DFT results

1. nickel monosilicide (Pnma, orthorhombic), neutral Si monovacancy, chemical potentials bounded by the elemental phases or spontaneous vacancy formation, competing compounds not considered: optB86b-vdW on r2SCAN geometries (remark: not checked against measurements) formation energy under Ni-rich conditions 0.76 eV, formation energy under Si-rich conditions 1.74 eV
2. CNH₂/Cu(111) adsorption system: rev-vdW-DF2 (remark: this method missed its lab check) formation energy referenced to gas-phase CH₄, NH₃ and H₂ 2.37 eV
3. fluorine interstitial (F_i) in a-In-Ga-Zn-O with In:Ga:Zn = 4:1:1, mean over sites, EF = E_CBM, vs. ½F₂: DD-PBE0 (remark: a learned potential made the glass; not checked against measurements) defect formation energy E^f[X^q] for q = -1 -3.28 eV
4. CN adsorbed on the Mo/N-terminated (001) surface of β-Mo₂N: r2SCAN+rVV10//rev-vdW-DF2 (remark: the same calculation in rev-vdW-DF2 missed its lab check) formation energy referenced to gas-phase CH₄, NH₃ and H₂ 1.30 eV
5. F on O's site in amorphous In-Zn oxide (In:Zn = 1:3), at an O site originally bonded to Zn at 1.95 Å, Zn at 1.98 Å, Zn at 2.01 Å, In at 2.22 Å, Fermi level at the conduction band minimum, against ½F2 and ½O2: DFT (r2SCAN) (remark: a learned potential made the glass; not checked against measurements; one site in one model) defect formation energy E^f[X^q] for q = +1 -0.62 eV
6. MoCpN(CO) adsorbed on Mo(110): rev-vdW-DF2 (remark: this method missed its lab check) formation energy E_f with respect to solid molybdenum and gaseous CH₄, H₂O, NH₃ and H₂ 3.42 eV
7. chlorine interstitial (Cl_i) in amorphous Ga-Zn oxide with Ga:Zn = 2:1, site where it sits as a chloride ion in charge state -1, Cl bonded to Ga at 2.26 Å and Zn at 2.55 Å, EF at the CBM, relative to ½Cl₂: HISS (remark: a learned potential made the glass; not checked against measurements; one site in one model; includes a lasting rearrangement of the glass) defect formation energy E^f[X^q] for q = -1 -0.76 eV
8. B2/Rh(211) adsorption system: rev-vdW-DF2 (remark: this method missed its lab check) formation energy (reference species: BH₃(g), H₂(g)) -3.11 eV